Simulation summary

Formula; Space group; System; Theory; Remark; Result
B1 magnesium monoxide; -; N on the O site paired with N on the O site (N_O–N_O), charge +3, spin 1/2, about C2v symmetry, nucleus: O with 6 Mg at 2.09 to 2.12 Å, 2.83 Å from the atom with the most spin; PBEsol on HSE06 geometries; -; "a_iso(¹⁷O) 0.58 MHz; uniaxial hyperfine constant b of the oxygen-17 nucleus (A∥ = a + 2b) 0.11 MHz; nuclear quadrupole coupling constant of ¹⁷O -0.42 MHz; net unpaired spin inside the atomic Voronoi polyhedron -0.001 electrons"
monoclinic hafnium dioxide; P2₁/c, No. 14; W on the Hf site paired with the O vacancy (W_Hf–V_O), charge -2, spin 1, on the O site with 3 Hf at a mean 2.08 Å, about C1 symmetry, nucleus: O with 3 Hf at 2.08 to 2.22 Å and 1 W at 2.18 Å, 2.18 Å from the atom with the most spin; DFT-HSE06; the ground state is unsure; "a_iso(¹⁷O) -0.04 MHz; uniaxial hyperfine constant b of the oxygen-17 nucleus (A∥ = a + 2b) -3.17 MHz; nuclear quadrupole coupling constant of ¹⁷O -1.89 MHz; η 0.83; net unpaired spin inside the atomic Voronoi polyhedron 0.074 electrons; p-orbital spin population in the atom's PAW sphere 0.017 electrons"
sapphire (aluminium oxide); -; Ca on the Al site paired with Zr on the Al site (Ca_Al–Zr_Al), charge -1, spin 1/2, about C3 symmetry, nucleus: O with 4 Al at 1.83 to 1.99 Å, 4.36 Å from the atom with the most spin, mean of 3 alike; DD-PBE0 on HSE06 geometries; -; "a_iso(¹⁷O) -1.37 MHz; uniaxial hyperfine constant b of the oxygen-17 nucleus (A∥ = a + 2b) -0.23 MHz; nuclear quadrupole coupling constant of ¹⁷O 2.14 MHz; net unpaired spin inside the atomic Voronoi polyhedron 0.001 electrons"
rutile germanium oxide; P4₂/mnm, No. 136; Cu on the Ge site (Cu_Ge), charge 0, spin 3/2, about Cs symmetry, nucleus: O with 2 Ge at 1.84 to 1.86 Å and 1 Cu at 1.90 Å, 1.9 Å from the atom with the most spin; DD-PBE0 on HSE06 geometries; -; "a_iso(¹⁷O) -23.7 MHz; uniaxial hyperfine constant b of the oxygen-17 nucleus (A∥ = a + 2b) -10.4 MHz; nuclear quadrupole coupling constant of ¹⁷O 8.66 MHz; net unpaired spin inside the atomic Voronoi polyhedron 0.173 electrons"
tetragonal strontium titanium oxide; -; Pt on the Ti site (Pt_Ti), charge +1, spin 1/2, about C1 symmetry, nucleus: O with 1 Pt at 1.94 Å, 1 Ti at 2.04 Å and 3 Sr at 2.66 to 2.78 Å, 1.94 Å from the atom with the most spin; DD-PBE0 on HSE06 geometries; some of the distortion may be the host's own; "a_iso(¹⁷O) -6.92 MHz; uniaxial hyperfine constant b of the oxygen-17 nucleus (A∥ = a + 2b) -19.2 MHz; nuclear quadrupole coupling constant of ¹⁷O -6.68 MHz; net unpaired spin inside the atomic Voronoi polyhedron 0.118 electrons"
C-type yttrium(III) oxide; -; Al on the Y site paired with a H interstitial (Al_Y–Hᵢ), charge +2, spin 1/2, on the Y site with 6 O at a mean 2.28 Å, about C1 symmetry, nucleus: O with 1 Al at 1.82 Å and 3 Y at 2.38 to 2.60 Å, 2.93 Å from the atom with the most spin; DFT-HSE06; -; "a_iso(¹⁷O) -4.82 MHz; uniaxial hyperfine constant b of the oxygen-17 nucleus (A∥ = a + 2b) -6.56 MHz; nuclear quadrupole coupling constant of ¹⁷O -2.50 MHz; η 0.54; net unpaired spin inside the atomic Voronoi polyhedron 0.036 electrons; s-orbital spin population in the atom's PAW sphere 0.001 electrons"
HfZrO4; Pc; C on O's site next to Ti on Hf's site, polar orthorhombic phase, Hf and Zr in alternate (001) planes, charge -1, spin 1/2, on the O site with 2 Hf and 1 Zr at a mean 2.11 Å, about C1 symmetry, nucleus: O with 1 Hf at 2.07 Å, 2 Zr at 2.08 to 2.19 Å and 1 Ti at 2.42 Å, 2.79 Å from the atom with the most spin; r2SCAN on HSE06 geometries; "this charge is never the stable one; in a test radical the isotropic part was over 25% off the all-electron value"; "a_iso(¹⁷O) -21.8 MHz; uniaxial hyperfine constant b of the oxygen-17 nucleus (A∥ = a + 2b) -4.83 MHz"
hafnium(IV) silicate; I4₁/amd, No. 141; Sc on the Hf site (Sc_Hf), charge 0, spin 1/2, about C1 symmetry, nucleus: O with 1 Si at 1.65 Å and 2 Hf at 2.18 to 2.27 Å, 2.45 Å from the atom with the most spin; DD-PBE0 on HSE06 geometries; a lower, rearranged state exists; "a_iso(¹⁷O) -32.2 MHz; uniaxial hyperfine constant b of the oxygen-17 nucleus (A∥ = a + 2b) -32.6 MHz; nuclear quadrupole coupling constant of ¹⁷O 2.94 MHz; net unpaired spin inside the atomic Voronoi polyhedron 0.191 electrons"